Simulation summary

## Be2SiO4 (space group R-3), element: Si, hole: whole
r2SCAN, with a whole hole results
position of the first maximum in the first derivative of the full-core-hole Si K-edge XAS spectrum: 1846.9 eV
Si K-edge first-peak energy with a full core hole: 1847.5 eV
σ_abs at the first Si K-edge XAS peak (FCH): 0.755 Mb
position of the silicon K-edge absorption maximum in the full core-hole (FCH) approximation: 1847.5 eV